Sn$_{2}$Ge$_{2}$Si$_{3}$ [R3m, #160] (+1.6% equibiaxial strain in (0001), other strain components zero) was studied in BEEF-vdW, where its energy relative to the unstrained structure equals 5.474 meV atom⁻¹ and its mean biaxial stress (tension positive) equals 2.124 GPa.

Within OFR2, Al$_{7}$Ti [Fm$\bar{3}$m, #225] (under biaxial strain of +1% in the (001) plane) is found to have an average volume per atom of 16 Å3/atom.

Ir$_{4}$WMo$_{3}$Zr$_{4}$Hf$_{4}$ [P$\bar{4}$3m, #215] (under biaxial strain of +1.5% in the (001) plane) was studied in HSE06, where its average volume per atom equals 18 Å3/atom.

Hg$_{2}$PbSTe$_{2}$ [Imm2, #44] was studied in GGA-PBEsol, where its electron band mass equals 0.21 mₑ.

Within rVV10, HfZrVTe6 [Cm] (spins ferromagnetic) is found to have an electronic density of states near the Fermi level (within about 0.4 eV) of 0.539 states/eV per atom, a spin polarization around the Fermi energy of 52.55 % and a maximum atom-resolved spin moment of 1.657 μ_B.

Ag$_{2}$Au$_{2}$Ti$_{7}$Zr [I4mm, #107] (under biaxial strain of +2.25% in the (001) plane) was studied in SevenNet-l3i5 (machine-learned potential), where its average volume per atom equals 18 Å3/atom.

Within LDA, NaC9H7O7 [P-1] (-1% uniaxial strain along [001]) (remark: doubtful) is found to have a hole conductivity effective mass (directional harmonic mean) of 2.736 mₑ.

LuTe [P6$_{3}$/mmc, #194] was studied in mTASK (remark: doubtful), where its electronic density of states near the Fermi level (within about 0.2 eV) equals 0.303 states/eV per atom.

Within MACE-MPA-0 (machine-learned potential), RhCoNi2Pt2 [Cm] is found to have a lowest Γ-point phonon frequency excluding acoustic modes (imaginary reported as negative) of 77.94 cm⁻¹.

Within r²SCAN+D3(BJ), C2H6Ca [P21/c] is found to have a formation enthalpy of -0.3 eV atom⁻¹.

Within GGA-PBEsol, Os$_{2}$FeZrB$_{2}$ [Cmmm, #65] (magnetic ordering: UUD) is found to have an average nearest-neighbor distance of 2.243 Å.

SrLi2Pd [Cmcm] was studied in r²SCAN, where its lattice parameter a equals 4.255 Å, its b lattice parameter equals 10.97 Å, its unit-cell edge length c equals 8.085 Å, its crystallographic density D$_{x}$ equals 3.659 g/cc and its average nearest-neighbor distance equals 2.787 Å.

SnGeSSe [P21/m] (+2% biaxial strain in the (001) plane, other dimensions held) was studied in SCAN, where its calculated band gap equals 1.3 eV.

Within revTPSS, Al$_{2}$Pd$_{4}$Mg$_{3}$ [P$\bar{3}$m1, #164] (remark: doubtful: it includes the strain energy of another functional's geometry) is found to have a formation enthalpy of -0.7 eV atom⁻¹.

Within PET-OMat-S (machine-learned potential), BiTlNaCs [R3m, #160] is found to have a G$_{Hill}$ of 5.49 GPa, an aggregate Young's modulus Y (VRH) of 14.03 GPa, a C$_{11}$ of 21.25 GPa, a C$_{12}$ of 9.47 GPa, a C$_{13}$ of 4.97 GPa and a C$_{33}$ of 15.99 GPa.

FrCrTe₂ [R-3m, No. 166] was studied in HSE06, where its bulk modulus B$_{0}$ equals 33 GPa.